First-principles data

crystal	system	method	remark	shortest bond from adsorbate N to surface Ge [Å]
atomic nitrogen adsorbed on the Ge(100)-(2×1) surface with one SH and one H per dimer, all SH groups on the same side of the dimer row	coverage 0.78 per nm²	r2SCAN+rVV10	at best metastable, as a reacted form is lower in r2SCAN+rVV10; a bond of the surface opens	1.81